First-principles data

Task: estimate the r2SCAN+D3(BJ)-ATM result for the neutral Ga vacancy (site 3 of 3) in ordered In0.25Ga0.5Al0.25As (Pmm2) (32-atom cell, from the pure elements).
Answer: formation energy E_f 3.83 eV

Q: What does DFT-PBEsol give for Cu at the Zn position in pyrite-type ZnO2 (1 in 16)?
A: The total spin magnetic moment of the cell is 1 μB and the largest on-site spin moment is 0.527 μB.

Q: What does r2SCAN+SOC give for Li substituting for Ir in B2 IrAl (Pm-3m) (1 in 16)?
A: The substitution energy E_sub is 0.72 eV.

Task: estimate the r2SCAN+rVV10 result for Au at the Si position in orthorhombic ZnSiN2 (1 in 8).
Answer: substitution energy E_sub 9.93 eV

Task: estimate the PET-OMat-S (machine-learned potential) result for the neutral Pd vacancy (8-fold site) in Pd3Te4 (C2/m) (28-atom cell, Pd-rich).
Answer: formation energy E_f 0.62 eV

Task: estimate the DFT-PBEsol result for Cr at the In position in tetragonal AgInSe2 (1 in 8).
Answer: calculated gap between the highest occupied and lowest unoccupied levels 0.000 eV

Q: What does PET-OMat-S (machine-learned potential) give for Ba5ZnCd5 (Amm2)?
A: The compression modulus is 20 GPa.

Task: estimate the DFT-PBEsol result for the neutral W vacancy (site 1 of 3) in ordered W0.875Mo0.125 (R-3m) (32-atom cell, W-rich) (remark: doubtful).
Answer: formation energy E_f 3.48 eV